DFT results

LDA (VWN) gives cubic YSn<sub>3</sub> (remark: doubtful) an electronic DOS in a window of about ±0.2 eV centered on the Fermi energy of 0.509 states/eV per atom and a Fermi velocity averaged over the Fermi surface of 6.841 10⁵ m/s.
PET-OMat-S (machine-learned potential) predicts that the Fe-Co-Pt-Mn compound FeCoPtMn<sub>5</sub> [Pmm2] has an incompressibility of 79 GPa.